Simulation summary

| compound | symmetry | theory | result |
|---|---|---|---|
| TaO(PO$_{4}$) | P2$_{1}$, #4 | r2SCAN meta-GGA | formation energy -2.77 eV/atom |
| Li$_{2}$BiSbO$_{6}$ | C2, #5 | r2SCAN meta-GGA | electronic permittivity 3.74; lowest optical vibration at Γ 104 cm⁻¹; highest vibration at Γ, with the longitudinal shift 682 cm⁻¹; lowest polar vibration 227 cm⁻¹; static birefringence 0.93 |
| HgZn$_{3}$Te$_{4}$ | P$\bar{4}$3m, #215 | HSE06 hybrid DFT | calculated band gap 1.60 eV |
| BaSrO$_{2}$ | R$\bar{3}$m, #166 | r2SCAN meta-GGA | static dielectric constant 28.7 |